Relaxed structures from a DFT study of Ga on Si's site near the interface of amorphous SiO2 on amorphous InGaZnO4

They can include metastable forms and reference structures, such as a clean host or a free molecule. Learned potentials proposed many of the starting structures, and made any amorphous part.

A periodic cell (Ga21In20O150Si34Zn20, charge -1), relaxed in r2SCAN:
245
Lattice="11 0 0 0 11 0 0 0 26.3236" pbc="T T T"
O 7.652 9.875 0.242
Si 9.338 10.05 0.154
O 6.774 1.802 0.342
O 4.778 10.064 0.346
O 1.57 7.412 0.5
O 9.753 0.505 0.583
Zn 8.905 2.151 0.557
O 4.687 3.591 0.638
Zn 0.436 5.74 0.601
Ga 6.336 0.095 0.784
O 2.045 2.534 0.947
In 5.354 5.69 0.878
O 2.064 10.324 0.858
O 9.519 5.999 1.011
O 6.604 7.375 1.152
O 10.039 8.969 1.166
In 8.597 7.553 1.893
Ga 0.964 8.71 1.877
Zn 2.993 3.837 2.043
In 1.865 0.963 2.214
O 9.142 3.154 2.196
O 1.058 4.773 2.26
Zn 4.631 9.408 2.594
O 6.121 10.853 2.563
O 4.316 5.376 2.682
O 2.721 8.443 2.833
Ga 10.754 3.589 2.913
O 0.005 7.485 3.1
O 6.088 2.843 3.201
O 0.744 10.248 3.185
O 3.523 10.94 3.315
O 0.578 2.062 3.524
Zn 7.925 2.429 3.462
O 3.271 2.585 3.561
Zn 3.71 6.994 3.721
O 8.185 8.544 3.679
Ga 5.577 4.498 3.79
O 7.031 5.634 3.94
Zn 0.828 5.922 3.93
Zn 7.422 10.284 3.92
In 5.041 1.233 4.029
Ga 2.289 9.822 4.149
O 5.163 8.259 4.196
O 8.605 0.806 4.295
O 10.366 4.525 4.539
In 10.688 0.589 4.721
In 9.997 8.175 4.783
Zn 6.844 7.416 4.851
O 2.469 6.145 4.955
Ga 2.559 2.21 5.206
O 6.173 10.913 5.316
In 8.407 4.934 5.394
O 1.806 0.539 5.457
O 4.812 4.588 5.47
O 7.316 3.142 5.644
O 2.725 9.006 5.708
O 10.608 9.811 5.809
O 8.639 6.957 5.87
Zn 5.032 9.341 5.933
O 4.277 1.9 5.99
O 0.254 6.99 6.103
O 1.885 3.568 6.325
Zn 10.881 3.645 6.33
Ga 3.194 4.963 6.286
In 7.95 1.224 6.399
O 10.149 1.843 6.366
Ga 1.971 7.512 6.495
Ga 5.656 3.477 6.748
O 6.213 7.944 6.884
O 9.461 4.762 7.314
In 2.038 10.473 7.283
O 3.195 6.423 7.429
Ga 10.032 6.615 7.483
O 8.175 10.462 7.496
O 4.271 10.136 7.597
Ga 4.531 0.957 7.696
O 6.166 1.807 7.659
O 6.566 4.909 7.691
Zn 10.046 9.806 7.67
O 4.025 3.922 7.932
Ga 7.523 8.77 7.89
Zn 5.397 6.582 8.113
O 1.614 8.586 8.158
O 2.775 1.255 8.293
O 9.233 8.088 8.305
Zn 10.402 1.652 8.377
O 8.524 2.211 8.481
Ga 2.434 3.044 8.49
O 0.346 10.964 8.489
Ga 7.97 4.029 8.608
O 0.413 6.121 8.744
O 0.595 3.227 8.809
Ga 6.864 1.444 9.433
In 2.291 6.97 9.402
O 4.381 7.615 9.494
O 6.86 9.041 9.606
O 5.073 0.685 9.73
Ga 10.782 4.672 9.657
In 4.79 9.593 9.753
O 6.672 3.271 9.949
Zn 4.918 4.171 9.868
O 8.949 4.909 9.938
Zn 0.945 9.661 9.997
O 3.2 3.065 10.283
O 6.216 5.954 10.524
O 3.422 5.604 10.608
O 2.857 10.111 10.746
O 7.7 0.669 10.888
In 3.172 1.128 10.943
In 8.376 9.59 10.898
O 10.317 10.314 10.864
O 1.373 8.014 11.087
Ga 7.904 5.816 11.235
O 0.527 4.981 11.327
Ga 4.763 6.729 11.327
O 9.78 2.517 11.417
Zn 2.359 4.27 11.537
O 8.938 7.287 11.661
Ga 10.581 0.893 11.81
In 7.752 2.657 11.819
O 1.286 1.585 11.942
O 4.761 8.498 12.044
In 0.136 6.909 12.342
O 5.725 2.508 12.364
Zn 10.564 3.845 12.61
O 7.654 4.626 12.633
In 2.694 8.941 12.719
O 7.572 9.463 12.826
O 3.61 1.105 13.043
O 4.554 5.714 13.096
O 9.93 0.064 13.4
O 2.179 6.877 13.396
Si 5.108 1.534 13.54
O 2.432 4.176 13.473
Zn 8.501 7.88 13.549
Ga 5.756 9.198 13.525
O 10.238 5.507 13.643
O 5.934 0.132 13.665
Zn 7.913 0.21 13.668
O 10.394 8.395 13.679
O 1.366 10.161 13.763
In 5.953 4.218 13.89
Si 3.101 5.629 13.906
In 1.905 2.027 13.967
O 8.218 2.094 14.014
O 10.86 2.687 14.133
Si 10.826 9.889 14.133
O 6.627 7.745 14.398
O 4.079 9.232 14.506
O 5.082 2.532 14.785
Si 9.47 2.546 14.968
Si 9.755 5.457 15.183
O 8.642 6.645 15.403
O 9.098 4.026 15.534
O 6.349 5.289 15.542
O 3.401 5.665 15.497
Si 6.988 6.723 15.621
O 10.349 10.021 15.694
O 2.11 2.027 15.95
O 0.034 5.712 16.122
Si 4.053 9.702 16.075
O 9.73 1.548 16.209
O 5.38 10.596 16.296
O 2.743 10.531 16.5
O 7.892 10.774 16.484
Si 9.498 0.009 16.646
Si 3.577 5.136 17.023
O 6.645 7.405 17.042
Si 2.472 1.021 17.126
O 4.378 3.757 17.065
O 4.208 8.457 17.079
Si 6.511 0.203 17.254
O 6.31 1.803 17.386
O 2.077 4.98 17.639
Si 0.56 5.536 17.628
Si 4.961 2.548 17.935
Si 5.253 7.514 17.87
O 3.788 1.434 18
O 4.447 6.125 17.977
O 1.267 0.956 18.202
O 9.935 10.762 18.172
O 0.522 7.019 18.283
O 10.566 4.56 18.459
O 6.478 10.57 18.748
Si 10.919 0.729 19.032
O 10.067 2.085 19.26
O 5.728 8.111 19.308
O 5.368 3.117 19.404
O 2.556 8.152 19.567
Si 10.335 3.595 19.738
Si 1.122 7.41 19.719
Si 5.845 9.634 19.899
O 4.306 10.015 20.261
O 0.27 0.062 20.448
O 3.141 4.079 20.363
O 0.136 8.426 20.502
O 0.67 3.539 20.634
Si 4.715 3.9 20.645
O 1.33 6.061 20.57
O 9.102 4.13 20.659
O 5.306 5.404 20.835
Si 3.306 8.877 20.817
Si 1.79 4.596 21.063
Si 0.588 9.756 21.328
O 6.661 9.758 21.281
O 4.07 7.724 21.665
O 2.164 9.614 21.69
O 4.941 3.056 22.005
Si 5.034 6.476 22.023
Si 8.799 3.989 22.247
O 6.488 7.053 22.397
O 7.515 3.049 22.494
O 1.97 4.68 22.649
O 10.803 9.865 22.71
O 6.042 0.848 22.808
Si 6.71 10.376 22.802
O 8.908 8.062 22.889
Si 6.084 2.445 22.967
O 10.136 3.474 22.97
O 8.5 5.436 22.965
O 8.297 10.616 23.099
Si 7.845 6.904 23.22
O 4.379 5.67 23.272
Si 9.423 9.514 23.428
Si 2.921 5.177 23.855
O 6.058 9.43 23.921
O 5.764 2.86 24.498
Si 10.573 3.415 24.546
O 2.269 6.535 24.488
O 0.686 2.309 24.739
O 7.555 6.901 24.827
O 3.045 4.014 24.923
O 9.717 9.494 25.005
O 2.905 9.066 25.117
O 10.863 4.921 25.177
O 3.293 0.817 25.3
O 9.107 3.148 25.279
Ga 2.349 2.405 25.465
In 8.694 5.237 25.634
Si 2.732 7.539 25.655
In 6.141 8.387 25.666
Si 3.212 10.394 26.016
Si 5.959 3.122 26.082
O 4.276 7.133 26.109
O 6.87 4.483 26.298

A periodic cell (Ga21In20O150Si34Zn20, charge +1), relaxed in r2SCAN:
245
Lattice="11 0 0 0 11 0 0 0 26.3236" pbc="T T T"
Si 9.338 10.054 0.144
O 7.656 9.867 0.242
O 6.775 1.796 0.351
O 4.774 10.05 0.359
O 1.568 7.41 0.499
O 9.742 0.508 0.613
Zn 8.896 2.151 0.57
O 4.688 3.59 0.624
Zn 0.425 5.757 0.592
Ga 6.337 0.083 0.777
O 2.084 2.53 0.942
In 5.354 5.694 0.863
O 2.063 10.316 0.862
O 9.504 6 0.995
O 6.575 7.393 1.151
O 10.042 8.974 1.16
In 8.569 7.569 1.85
Ga 0.971 8.716 1.856
Zn 2.99 3.845 2.05
In 1.877 0.958 2.215
O 9.129 3.161 2.203
O 1.053 4.763 2.243
Zn 4.631 9.398 2.573
O 6.121 10.845 2.565
O 4.315 5.369 2.674
O 2.75 8.438 2.829
Ga 10.752 3.59 2.911
O 0.033 7.488 3.089
O 6.077 2.841 3.2
O 0.754 10.24 3.188
O 3.528 10.929 3.329
O 0.559 2.05 3.497
Zn 7.913 2.442 3.47
O 3.256 2.572 3.554
Zn 3.724 6.987 3.722
O 8.184 8.543 3.658
Ga 5.576 4.503 3.788
O 7.032 5.631 3.939
Zn 0.845 5.92 3.898
Zn 7.433 10.28 3.904
In 5.047 1.218 4.022
Ga 2.296 9.8 4.144
O 5.175 8.255 4.23
O 8.599 0.815 4.294
O 10.379 4.521 4.542
In 10.691 0.585 4.708
In 9.995 8.169 4.752
O 2.467 6.145 4.945
Zn 6.856 7.411 4.859
Ga 2.573 2.202 5.211
O 6.201 10.899 5.323
In 8.419 4.937 5.387
O 1.791 0.545 5.466
O 4.811 4.586 5.467
O 7.323 3.143 5.631
O 2.706 9 5.72
O 10.562 9.817 5.791
O 8.624 6.966 5.853
O 4.29 1.879 5.977
Zn 5.046 9.313 5.956
O 0.222 7.006 6.101
O 1.901 3.555 6.341
Zn 10.895 3.659 6.334
Ga 3.201 4.978 6.291
In 7.932 1.221 6.387
O 10.139 1.847 6.37
Ga 1.937 7.502 6.48
Ga 5.669 3.497 6.747
O 6.243 7.946 6.933
O 9.467 4.773 7.31
In 2.065 10.476 7.28
O 3.062 6.396 7.448
Ga 10.024 6.63 7.496
O 4.298 10.138 7.587
O 8.191 10.519 7.554
Ga 4.551 0.962 7.689
O 6.181 1.824 7.661
O 6.609 4.909 7.693
Zn 10.061 9.813 7.652
O 4.046 3.911 7.918
Ga 7.536 8.827 7.902
O 1.588 8.628 8.19
O 2.791 1.248 8.293
Zn 5.652 6.6 8.333
O 9.235 8.116 8.304
Zn 10.395 1.664 8.365
Ga 2.428 3.044 8.444
O 8.54 2.227 8.507
O 0.345 10.993 8.486
Ga 7.996 4.037 8.609
O 0.589 3.239 8.784
O 0.385 6.155 8.769
Ga 6.87 1.449 9.442
In 2.3 6.958 9.389
O 4.374 7.624 9.485
O 6.869 9.054 9.624
O 5.09 0.687 9.73
Ga 10.793 4.679 9.655
Zn 4.887 4.129 9.831
In 4.795 9.595 9.768
O 8.96 4.916 9.947
O 6.667 3.28 9.958
Zn 0.941 9.627 9.956
O 3.178 3.06 10.251
O 6.259 6.057 10.434
O 3.465 5.583 10.584
O 2.848 10.11 10.725
O 10.339 10.324 10.824
O 7.726 0.684 10.908
In 3.148 1.125 10.905
In 8.405 9.555 10.913
O 1.38 8.021 11.075
Ga 7.921 5.865 11.209
O 0.548 4.988 11.321
Ga 4.773 6.736 11.316
O 9.806 2.537 11.397
Zn 2.381 4.271 11.522
O 8.944 7.336 11.653
Ga 10.596 0.903 11.79
In 7.786 2.706 11.817
O 1.291 1.602 11.929
O 4.772 8.512 12.03
In 0.161 6.914 12.349
O 5.755 2.523 12.372
Zn 10.616 3.848 12.61
O 7.627 4.678 12.596
In 2.703 8.962 12.718
O 7.586 9.475 12.846
O 3.623 1.1 13
O 4.566 5.725 13.068
O 9.916 0.06 13.352
O 2.195 6.886 13.374
Si 5.11 1.524 13.512
O 2.443 4.181 13.452
Ga 5.751 9.195 13.532
O 10.243 5.512 13.626
Zn 8.515 7.89 13.575
O 5.946 0.136 13.659
Zn 7.919 0.227 13.671
O 10.409 8.408 13.665
O 1.361 10.198 13.734
In 5.961 4.252 13.876
Si 3.111 5.634 13.891
In 1.916 2.016 13.955
O 8.223 2.112 13.99
O 10.864 2.679 14.118
Si 10.827 9.906 14.118
O 6.625 7.729 14.367
O 4.074 9.242 14.495
O 5.07 2.555 14.738
Si 9.473 2.559 14.961
Si 9.767 5.47 15.174
O 8.648 6.663 15.372
O 9.096 4.041 15.506
O 6.369 5.285 15.537
O 3.428 5.662 15.473
Si 6.993 6.729 15.614
O 10.341 10.047 15.667
O 2.154 2.036 15.927
O 0.037 5.72 16.115
Si 4.046 9.703 16.075
O 9.724 1.561 16.195
O 5.377 10.595 16.277
O 7.887 10.786 16.45
O 2.736 10.536 16.49
Si 9.49 0.022 16.638
O 4.391 3.75 17.039
Si 3.586 5.13 17.007
O 6.641 7.42 17.021
Si 2.474 1.027 17.122
O 4.201 8.451 17.065
Si 6.508 0.201 17.241
O 6.301 1.802 17.361
O 2.084 4.972 17.608
Si 0.569 5.536 17.624
Si 4.963 2.549 17.934
Si 5.25 7.515 17.864
O 3.785 1.438 17.998
O 4.458 6.118 17.957
O 1.243 0.986 18.162
O 9.926 10.774 18.159
O 0.542 7.016 18.28
O 10.576 4.558 18.451
O 6.485 10.566 18.73
Si 10.912 0.741 19.021
O 10.055 2.092 19.261
O 5.731 8.112 19.294
O 5.375 3.124 19.395
O 2.572 8.146 19.57
Si 10.337 3.602 19.736
Si 1.135 7.408 19.721
Si 5.851 9.635 19.888
O 4.314 10.021 20.247
O 0.29 0.064 20.422
O 3.143 4.072 20.351
O 0.146 8.426 20.497
O 0.671 3.535 20.635
Si 4.717 3.907 20.636
O 1.337 6.057 20.574
O 9.113 4.151 20.668
O 5.298 5.413 20.826
Si 3.315 8.885 20.815
Si 1.795 4.589 21.056
Si 0.598 9.762 21.314
O 6.668 9.756 21.269
O 4.088 7.741 21.671
O 2.171 9.622 21.685
O 4.948 3.069 22
Si 5.044 6.486 22.014
Si 8.807 3.99 22.25
O 6.508 7.045 22.384
O 7.526 3.049 22.494
O 1.985 4.662 22.647
O 10.802 9.884 22.691
O 6.04 0.849 22.793
Si 6.707 10.376 22.788
O 8.925 8.059 22.906
Si 6.09 2.443 22.951
O 10.14 3.46 22.978
O 8.513 5.426 23.011
O 8.289 10.613 23.103
Si 7.854 6.907 23.221
O 4.391 5.686 23.274
Si 9.431 9.525 23.418
Si 2.94 5.174 23.84
O 6.042 9.438 23.91
O 5.778 2.854 24.491
Si 10.583 3.409 24.544
O 2.261 6.509 24.496
O 0.702 2.312 24.76
O 7.544 6.908 24.83
O 3.074 4.001 24.911
O 9.737 9.526 24.998
O 2.901 9.057 25.116
O 10.855 4.92 25.175
O 3.308 0.806 25.308
O 9.127 3.141 25.302
Ga 2.38 2.395 25.452
In 8.683 5.241 25.602
Si 2.727 7.529 25.646
In 6.121 8.384 25.639
Si 3.213 10.381 26.014
Si 5.97 3.111 26.068
O 4.27 7.126 26.1
O 6.877 4.471 26.312

A periodic cell (Ga21In20O150Si34Zn20, net moment 1 μB), relaxed in r2SCAN:
245
Lattice="11 0 0 0 11 0 0 0 26.3236" pbc="T T T"
O 6.889 4.478 0.028
Si 9.38 10.058 0.15
O 7.692 9.919 0.255
O 6.788 1.804 0.367
O 4.759 10.057 0.4
Zn 8.96 2.112 0.498
O 1.621 7.369 0.546
O 9.856 0.489 0.635
Zn 0.461 5.716 0.591
O 4.694 3.595 0.673
Ga 6.337 0.093 0.8
O 2.012 10.242 0.819
O 1.991 2.505 0.94
In 5.419 5.711 0.939
O 9.553 5.968 1.057
O 10.076 8.942 1.127
O 6.69 7.384 1.157
In 8.666 7.553 1.94
Ga 0.967 8.69 1.879
Zn 3.017 3.812 1.983
In 1.651 0.888 2.083
O 9.27 3.063 2.17
O 1.093 4.779 2.27
Zn 4.553 9.495 2.596
O 6.097 10.892 2.588
O 4.336 5.441 2.695
Ga 10.814 3.6 2.949
O 2.677 8.517 2.887
O 10.955 7.509 3.121
O 0.677 10.295 3.187
O 3.421 0.07 3.258
Zn 7.964 2.38 3.344
O 6.164 2.887 3.252
O 3.429 2.837 3.612
O 0.72 2.122 3.652
Zn 3.696 7.042 3.713
O 8.181 8.577 3.711
Ga 5.522 4.508 3.829
Zn 0.819 5.953 3.91
In 5.007 1.302 3.98
O 7.016 5.64 3.952
Zn 7.36 10.298 3.984
O 5.151 8.315 4.179
Ga 2.245 9.93 4.187
O 8.586 0.821 4.31
O 10.352 4.539 4.55
In 10.662 0.618 4.778
Zn 6.811 7.42 4.836
In 9.969 8.202 4.835
O 2.44 6.2 4.943
Ga 2.459 2.281 5.051
O 6.079 10.976 5.346
In 8.392 4.946 5.386
O 1.834 0.571 5.469
O 4.831 4.722 5.529
O 2.729 9.041 5.721
O 7.254 3.202 5.806
O 10.769 9.798 5.816
O 4.253 1.998 5.929
O 8.604 6.979 5.922
Zn 4.976 9.313 5.937
O 0.201 6.995 6.144
O 1.862 3.579 6.303
Ga 3.159 5.004 6.271
In 7.87 1.273 6.426
O 10.082 1.893 6.379
Zn 10.864 3.686 6.377
Ga 1.918 7.546 6.481
Ga 5.602 3.533 6.79
O 6.189 7.945 6.894
O 8.283 10.401 7.192
O 9.393 4.772 7.338
In 2.028 10.491 7.295
Ga 4.51 0.967 7.458
O 3.022 6.41 7.451
Ga 9.99 6.626 7.537
O 4.292 10.162 7.626
Zn 10.107 9.796 7.66
O 6.087 1.799 7.805
Ga 7.528 8.841 7.779
O 3.973 3.925 7.905
O 6.501 4.9 7.853
O 1.561 8.622 8.183
O 2.844 1.243 8.31
Zn 5.624 6.651 8.332
Zn 10.338 1.661 8.368
Ga 2.388 3.023 8.413
O 9.194 8.128 8.374
O 0.347 0.027 8.477
O 8.452 2.177 8.576
Ga 7.963 4.009 8.614
O 0.553 3.239 8.736
O 0.329 6.14 8.821
In 2.279 6.951 9.386
O 4.351 7.681 9.482
O 6.883 9.295 9.469
Ga 6.767 1.464 9.628
Ga 10.791 4.631 9.713
Zn 4.835 4.13 9.752
In 4.784 9.649 9.768
O 8.941 4.843 9.989
Zn 0.953 9.63 9.97
O 5.109 0.669 10.092
O 6.597 3.319 10.078
O 3.111 3.07 10.238
O 6.361 6.307 10.423
O 3.565 5.581 10.546
O 2.808 10.101 10.747
O 10.273 10.276 10.741
In 8.456 9.325 10.786
In 3.117 1.125 10.857
O 7.802 0.834 11.098
O 1.408 7.989 11.091
Ga 7.961 5.918 11.176
O 0.637 4.987 11.315
Ga 4.802 6.802 11.277
O 9.935 2.635 11.386
Ga 10.492 0.885 11.641
Zn 2.501 4.304 11.562
O 9.051 7.326 11.617
In 7.921 2.89 11.816
O 1.247 1.425 11.898
O 4.759 8.541 12.042
In 0.204 6.876 12.353
O 5.758 2.637 12.52
O 7.606 4.811 12.608
Zn 10.947 3.777 12.696
In 2.703 8.981 12.701
O 7.531 9.388 12.673
O 3.623 1.09 12.988
Zn 7.891 0.289 13.142
O 4.558 5.832 13.075
O 9.918 0.057 13.274
Si 5.095 1.474 13.501
O 2.413 4.304 13.455
O 2.187 6.994 13.459
Ga 5.77 9.197 13.521
O 5.966 0.132 13.639
O 10.295 5.461 13.61
Zn 8.526 7.926 13.555
O 10.429 8.407 13.634
In 5.956 4.412 13.846
O 1.34 10.237 13.834
O 8.253 2.123 13.878
Si 3.097 5.712 13.91
In 1.737 1.454 13.96
Si 10.76 9.913 14.094
O 10.918 2.581 14.193
O 6.681 7.828 14.477
O 4.072 9.278 14.501
O 5.163 2.594 14.694
Si 9.451 2.513 14.915
Si 9.794 5.427 15.146
O 8.693 6.638 15.351
O 9.101 4.007 15.46
O 3.472 5.703 15.489
O 6.378 5.335 15.553
O 10.242 10.033 15.627
Si 7.057 6.758 15.659
O 2.383 1.871 15.801
O 0.057 5.661 16.106
Si 4.064 9.668 16.097
O 9.601 1.526 16.178
O 5.328 10.652 16.299
O 2.736 10.418 16.623
O 7.836 10.699 16.602
Si 9.422 10.99 16.642
O 4.399 3.725 17.005
Si 3.62 5.133 17.004
O 4.319 8.393 17.034
Si 2.523 0.973 17.114
O 6.752 7.362 17.121
Si 6.462 0.199 17.301
O 6.292 1.81 17.389
O 2.118 4.972 17.608
Si 0.585 5.491 17.615
Si 5.325 7.472 17.9
O 3.783 1.434 18.04
Si 4.953 2.553 17.958
O 4.513 6.081 17.981
O 1.223 1.077 18.058
O 9.98 10.739 18.127
O 0.511 6.969 18.277
O 10.615 4.488 18.437
O 6.364 10.597 18.8
Si 10.951 0.727 18.97
O 10.061 2.041 19.276
O 5.73 8.103 19.34
O 5.345 3.152 19.409
O 2.526 8.081 19.594
Si 10.354 3.553 19.736
Si 1.071 7.372 19.727
Si 5.785 9.625 19.947
O 0.42 0.031 20.336
O 4.238 9.962 20.298
O 3.143 4.152 20.383
O 0.084 8.417 20.47
O 0.688 3.492 20.639
O 9.111 4.107 20.632
O 1.232 6.033 20.607
Si 4.711 3.925 20.669
O 5.355 5.403 20.873
Si 3.26 8.806 20.854
Si 1.765 4.589 21.087
Si 0.571 9.743 21.285
O 6.598 9.765 21.328
O 4.045 7.67 21.699
O 2.112 9.515 21.738
O 4.918 3.06 22.018
Si 5.041 6.455 22.067
Si 8.789 3.998 22.219
O 7.497 3.07 22.486
O 6.467 7.081 22.466
O 10.724 9.957 22.617
O 1.955 4.662 22.674
O 6.001 0.87 22.843
Si 6.662 10.396 22.844
O 8.508 5.462 22.898
O 8.898 8.098 22.896
Si 6.071 2.467 22.984
O 10.122 3.483 22.953
O 8.245 10.645 23.133
Si 7.863 6.913 23.221
O 4.387 5.621 23.298
Si 9.4 9.562 23.41
Si 2.93 5.125 23.875
O 6.02 9.464 23.984
O 5.779 2.887 24.523
Si 10.555 3.414 24.524
O 2.296 6.47 24.549
O 0.645 2.284 24.731
O 7.606 6.889 24.837
O 3.05 3.94 24.922
O 9.75 9.56 24.979
O 2.939 9.01 25.121
O 10.858 4.908 25.178
O 3.258 0.773 25.316
O 9.086 3.151 25.256
Ga 2.311 2.357 25.445
In 8.707 5.238 25.676
Si 2.777 7.493 25.689
In 6.189 8.373 25.684
Si 3.207 10.344 26.016
Si 5.967 3.127 26.111
O 4.328 7.117 26.139

A periodic cell (Ga21In20O150Si34Zn20, net moment 1 μB), relaxed in r2SCAN:
245
Lattice="11 0 0 0 11 0 0 0 26.3236" pbc="T T T"
Si 9.345 10.053 0.157
O 7.659 9.873 0.254
O 6.778 1.802 0.357
O 4.775 10.063 0.358
Zn 8.923 2.145 0.522
O 1.573 7.411 0.505
O 9.761 0.501 0.615
O 4.688 3.587 0.648
Zn 0.431 5.747 0.591
Ga 6.338 0.091 0.786
In 5.352 5.694 0.878
O 2.063 10.31 0.867
O 2.038 2.526 0.951
O 9.514 6.004 1.012
O 6.583 7.391 1.159
O 10.045 8.965 1.163
In 8.577 7.565 1.868
Ga 0.969 8.714 1.865
Zn 3.007 3.829 2.029
In 1.863 0.954 2.214
O 9.177 3.151 2.167
O 1.069 4.773 2.248
Zn 4.627 9.411 2.598
O 6.116 10.856 2.572
O 4.322 5.379 2.688
O 2.739 8.446 2.84
Ga 10.777 3.588 2.907
O 0.028 7.495 3.103
O 6.103 2.843 3.225
O 0.745 10.253 3.192
O 3.518 10.943 3.34
Zn 7.935 2.418 3.385
O 0.604 2.074 3.553
O 3.29 2.599 3.563
Zn 3.722 6.994 3.73
O 8.179 8.545 3.668
Ga 5.575 4.501 3.799
O 7.031 5.634 3.938
Zn 0.849 5.925 3.897
Zn 7.432 10.287 3.909
In 5.045 1.234 4.036
O 5.166 8.268 4.236
Ga 2.287 9.81 4.154
O 8.604 0.829 4.281
O 10.38 4.521 4.539
In 10.684 0.594 4.718
In 9.987 8.168 4.766
Zn 6.847 7.412 4.862
O 2.464 6.152 4.954
Ga 2.548 2.209 5.189
O 6.207 10.922 5.334
In 8.422 4.932 5.372
O 1.782 0.546 5.477
O 4.812 4.602 5.481
O 7.305 3.169 5.691
O 2.688 9.005 5.729
O 10.547 9.822 5.797
O 8.624 6.956 5.867
O 4.264 1.885 5.985
Zn 5.054 9.329 5.96
O 0.217 7.008 6.113
O 1.889 3.557 6.343
Zn 10.883 3.66 6.337
Ga 3.193 4.979 6.294
In 7.904 1.227 6.373
O 10.116 1.855 6.377
Ga 1.93 7.504 6.488
Ga 5.665 3.513 6.766
O 6.234 7.958 6.944
O 9.452 4.773 7.318
In 2.053 10.479 7.287
O 3.047 6.393 7.459
Ga 10.002 6.634 7.492
O 4.282 10.149 7.596
O 8.182 10.535 7.56
Ga 4.53 0.974 7.681
O 6.159 1.83 7.68
O 6.578 4.922 7.742
Zn 10.049 9.824 7.659
O 4.028 3.913 7.922
Ga 7.528 8.841 7.903
O 1.581 8.631 8.203
O 2.777 1.25 8.314
Zn 5.647 6.621 8.345
O 9.223 8.125 8.31
Zn 10.371 1.667 8.368
Ga 2.41 3.046 8.442
O 0.334 0.004 8.487
O 8.521 2.235 8.529
Ga 7.989 4.044 8.61
O 0.574 3.244 8.786
O 0.365 6.166 8.778
In 2.288 6.959 9.397
Ga 6.853 1.455 9.453
O 4.362 7.635 9.496
O 6.854 9.07 9.624
Ga 10.784 4.684 9.66
O 5.074 0.696 9.753
Zn 4.871 4.138 9.822
In 4.778 9.609 9.758
O 6.645 3.286 9.981
O 8.951 4.912 9.959
Zn 0.93 9.627 9.962
O 3.161 3.069 10.255
O 6.266 6.088 10.452
O 3.469 5.588 10.592
O 2.838 10.112 10.737
O 10.321 10.326 10.822
O 7.704 0.697 10.928
In 3.133 1.13 10.894
In 8.385 9.572 10.912
O 1.38 8.021 11.089
Ga 7.925 5.878 11.214
O 0.55 4.994 11.323
Ga 4.769 6.75 11.318
O 9.807 2.543 11.403
Zn 2.381 4.279 11.532
O 8.956 7.34 11.658
Ga 10.582 0.904 11.784
In 7.792 2.72 11.811
O 1.282 1.591 11.933
O 4.761 8.514 12.048
In 0.152 6.916 12.349
O 5.757 2.551 12.408
Zn 10.625 3.848 12.614
O 7.631 4.69 12.602
In 2.696 8.963 12.722
O 7.572 9.475 12.841
O 3.619 1.118 12.999
O 4.562 5.732 13.08
O 9.925 0.068 13.36
O 2.189 6.887 13.39
Si 5.102 1.523 13.521
O 2.442 4.18 13.463
Ga 5.753 9.197 13.539
Zn 7.916 0.237 13.641
O 10.239 5.515 13.632
Zn 8.517 7.902 13.573
O 5.935 0.142 13.671
O 10.415 8.413 13.675
O 1.369 10.204 13.757
In 5.971 4.277 13.875
Si 3.107 5.634 13.9
In 1.899 1.998 13.953
O 8.225 2.122 13.987
O 10.868 2.688 14.137
Si 10.829 9.913 14.124
O 6.628 7.745 14.4
O 4.073 9.246 14.508
O 5.076 2.57 14.742
Si 9.469 2.563 14.962
Si 9.767 5.471 15.178
O 8.654 6.664 15.392
O 9.095 4.044 15.517
O 6.37 5.291 15.55
O 3.427 5.661 15.485
Si 7.001 6.733 15.63
O 10.337 10.051 15.674
O 2.182 2.016 15.921
O 0.045 5.716 16.114
Si 4.048 9.698 16.087
O 9.709 1.564 16.201
O 5.369 10.604 16.294
O 2.736 10.518 16.523
O 7.882 10.781 16.478
Si 9.485 0.024 16.643
O 4.388 3.746 17.048
Si 3.588 5.13 17.016
Si 2.478 1.02 17.129
O 6.657 7.407 17.051
O 4.218 8.444 17.072
Si 6.503 0.202 17.259
O 6.298 1.804 17.38
O 2.086 4.975 17.62
Si 0.569 5.535 17.624
Si 5.26 7.508 17.879
O 3.783 1.436 18.016
Si 4.958 2.549 17.951
O 4.462 6.113 17.97
O 1.242 0.995 18.164
O 9.93 10.773 18.163
O 0.535 7.017 18.279
O 10.573 4.558 18.447
O 6.474 10.568 18.748
Si 10.913 0.744 19.023
O 10.053 2.092 19.261
O 5.729 8.111 19.312
O 5.367 3.128 19.41
O 2.562 8.146 19.573
Si 10.332 3.603 19.735
Si 1.123 7.41 19.721
Si 5.843 9.635 19.906
O 4.303 10.015 20.26
O 0.29 0.068 20.426
O 3.139 4.087 20.364
O 0.135 8.432 20.492
O 0.669 3.539 20.628
O 1.322 6.061 20.576
Si 4.712 3.912 20.654
O 9.102 4.149 20.655
O 5.303 5.414 20.841
Si 3.304 8.878 20.823
Si 1.785 4.597 21.065
Si 0.587 9.764 21.318
O 6.658 9.764 21.286
O 4.069 7.731 21.677
O 2.159 9.617 21.69
O 4.938 3.068 22.013
Si 5.031 6.482 22.033
Si 8.798 4.001 22.243
O 6.485 7.06 22.409
O 7.515 3.06 22.491
O 1.968 4.671 22.654
O 10.791 9.884 22.693
O 6.037 0.859 22.809
Si 6.704 10.386 22.806
O 8.906 8.073 22.901
Si 6.086 2.454 22.969
O 10.138 3.484 22.959
O 8.501 5.444 22.973
O 8.289 10.627 23.109
Si 7.845 6.913 23.227
O 4.375 5.672 23.28
Si 9.422 9.53 23.427
Si 2.919 5.173 23.857
O 6.047 9.446 23.928
O 5.773 2.865 24.506
Si 10.571 3.421 24.533
O 2.261 6.528 24.492
O 0.676 2.31 24.744
O 7.552 6.907 24.836
O 3.042 4.011 24.931
O 9.729 9.519 25.003
O 2.905 9.063 25.119
O 10.855 4.923 25.177
O 3.286 0.814 25.313
O 9.099 3.152 25.259
Ga 2.341 2.402 25.463
In 8.689 5.239 25.63
Si 2.73 7.535 25.653
In 6.129 8.387 25.659
Si 3.211 10.389 26.019
Si 5.963 3.12 26.09
O 4.274 7.129 26.105
O 6.872 4.482 26.318
